## rutile-type CaCl2
PBE results
net magnetic moment: 0.00 μB per atom

## Li3In (space group R-3m, rhombohedral)
PBE results
net magnetic moment: 0.00 μB per atom

## monoclinic BiMnO3 (space group C2/c, monoclinic)
r2SCAN+U results
largest atomic moment: 4.01 μB
magnetisation: 0.76 T
lead of parallel spins over the best other order: 49.6 meV per magnetic atom
expt.: saturation moment per atom 0.72 μB (monoclinic perovskite); BiMnO3 (monoclinic perovskite, C2): ordered moment 3.2 μB (for Mn, 20 K, neutron powder diffraction)

## UO2Br2 (space group Pnma, orthorhombic)
r2SCAN+U results
density: 6.02 g/cm³
energy above competing phases: 26 meV/atom

## Sr2MnVO6 (space group Fm-3m, cubic)
r2SCAN results
net magnetic moment: 0.20 μB per atom

## Ba2LaF7 (space group P63/mmc, hexagonal)
r2SCAN results
net magnetic moment: 0.00 μB per atom

## NbFe3B2 (space group P6/mmm)
PBE results
density: 7.77 g/cm³
energy above competing phases: 83 meV/atom
cohesive energy: 6.07 eV/atom
states at Fermi level: 0.66 per eV per atom

## Na2GaAlTe4 (space group I-42m, tetragonal)
r2SCAN results
net magnetic moment: 0.00 μB per atom

## Mn2(CO3)F2 (space group C2, monoclinic)
r2SCAN results
volume: 13.3 Å³ per atom

## Cs2Na3InTe4 (space group C222, orthorhombic)
PBE results
density: 3.93 g/cm³
energy above competing phases: -10 meV/atom
cohesive energy: 2.58 eV/atom

## Cu(OCN)2 (space group C2/m, monoclinic)
r2SCAN+rVV10 results
volume: 12.1 Å³ per atom

## Li2Mn3O(BO3)2 (space group Cc)
r2SCAN results
formation energy: -2.24 eV per atom

## RbLiHfF6 (space group F-43m)
HSE06 results
calculated least direct gap: 9.88 eV

## Tm2Ni9Be8 (space group R-3m, rhombohedral)
PBE results
shear modulus: 72 GPa
Young's modulus: 184 GPa

## LiFe6Zn2Ge4 (space group P6/mmm, hexagonal)
r2SCAN results
remark: the magnetic order is undecided
net magnetic moment: 0.00 μB per atom

## MgTeS3O12 (space group R3, rhombohedral)
r2SCAN results
volume: 15.3 Å³ per atom

## NaLa5S8 (space group I-4, tetragonal)
HSE06 results
calculated least direct gap: 2.85 eV

## Mg3BN3 (space group P63/mmc, hexagonal)
r2SCAN results
shear modulus: 41 GPa
Young's modulus: 110 GPa

## H2Si3O5 (space group I-4, tetragonal)
PBE results
density: 1.09 g/cm³
energy above competing phases: 28 meV/atom
cohesive energy: 5.44 eV/atom

## Bi2Cu3Te3I3 (space group P31m, trigonal)
HSE06 results
calculated band gap: 1.58 eV

## MnTi2O4 (space group I41/a, tetragonal)
r2SCAN+U results
calculated least direct gap: 0.89 eV

## ZrIrP (space group P-6m2, hexagonal)
r2SCAN results
density: 10.49 g/cm³
energy above competing phases: 115 meV/atom
cohesive energy: 6.55 eV/atom
states at Fermi level: 0.42 per eV per atom

## ZrZnAl2 (space group I4/mmm, tetragonal)
r2SCAN results
net magnetic moment: 0.00 μB per atom

## LiFeAlSi (space group F-43m, cubic), NM calculation
r2SCAN results
bulk modulus: 141 GPa